Within PBEsol, orthorhombic Au4Cs4I3Br9 (Amm2) (remark: doubtful) is found to have an enthalpy of mixing ΔH_mix from the I4/mmm end members CsAuBr3 and CsAuI3 of -3.572 meV per atom.